DFT results

| Crystal | Space group | Case | Method | Maximum atom-resolved spin moment [μ_B] |
|---|---|---|---|---|
| Mn1 O6 Sn1 Ti2 | R3 | +2% equibiaxial strain in (0001), other strain components zero | DFT (PBE) | 4.409 |